Computed values

Formula	Symmetry	System	lab value	Theory	Result
CdGdCsSe₃	Cmcm, #63	point defect Bi_Cd, 1-in-6 replacement	undoped CdGdCsSe3 (Cmcm): band gap 2.54 eV (single crystal, (001) face)	HSE06 hybrid DFT	computed largest gap near EF 2.219 eV; computed ε(lowest unoccupied) − ε(highest occupied) 0.535 eV; total magnetization of the cell 41 Bohr magnetons; maximum site-projected spin moment 6.865 Bohr magnetons
wadsleyite (Mg₂SiO₄)	Imma, #74	-	Mg2SiO4 (forsterite, Pnma): band gap 8.8 eV (298 K, approximate value)	HSEsol	computed largest gap near EF 6.525 eV; computed ε(lowest unoccupied) − ε(highest occupied) 6.525 eV
Al₃GaIn₂As₆	P1, #1	point defect Ge_Ga, 1-in-4 replacement	-	HSE06 hybrid DFT	computed largest gap near EF 1.061 eV; computed ε(lowest unoccupied) − ε(highest occupied) 0.000 eV
α-cristobalite SiO2	P41212	neutral O vacancy, 24-atom cell	undoped SiO2 (phase not stated): band gap 9.0 eV (indirect)	DFT (PBEsol)	computed largest gap near EF 5.571 eV; computed ε(lowest unoccupied) − ε(highest occupied) 5.571 eV